First-principles data

r2SCAN+D3(BJ) gives Ag$_2$GeS$_2$Se (100) (Cmc2$_1$) (film 5.9 angstroms in thickness) an electron affinity (EA) of 3.96 eV.